Calculated properties

non-crystalline InGaZnO₄, O atom (bonded to 1 Ga and 2 Zn; to 1 Ga and 3 Zn without the defect; 3.80 Å from the defect) at interstitial H (charge -1; as a hydroxyl; nearest metals Zn at 2.2 Å, Ga at 2.4 Å, Ga at 2.6 Å, In at 2.7 Å and Ga at 3.1 Å)
functional: r2SCAN meta-GGA
remark: such values missed their lab check; a learned potential made the glass; the structure isn't a minimum in HSE06; metals trap two of the electrons, and in HSE06 such forms are almost never as stable as charge +1; includes a lasting rearrangement of the glass
quadrupole coupling C_Q of ¹⁷O: 4.20 MHz
field-gradient asymmetry η: 0.69